DFT results

Q: What does CHGNet 0.3.0 (machine-learned potential) give for a (112̄0)-oriented surface of L11 NiCu (4.9 Å thick film)?
A: The surface energy per unit area is 1.64 J/m².